Calculated properties

Crystal	Symmetry	Case	Functional	Remark	Result
monoclinic cadmium tin arsenide	Cm, monoclinic	with the lattice vectors of HgSnAs2	HSE06	-	density of states within about 0.2 eV of the Fermi energy 0.058 states/eV per atom
tetragonal Eu4Sb2O	I4/mmm, tetragonal	-	MACE-MPA-0 (machine-learned potential)	-	formation energy from the elements -1.6 eV per atom
double perovskite Ba2CuOsO6	-	-3% equibiaxial strain in (001)	HSE06	doubtful: the run may have ended in a false, metastable or unconverged electronic or spin state	magnetic moment per atom 0.1 μB/atom
orthorhombic MgCd3Nb4Bi4	Amm2, orthorhombic	with the lattice vectors of MgCd3Hf4Bi4	r2SCAN	doubtful	density of states within about 0.4 eV of the Fermi energy 0.469 states/eV per atom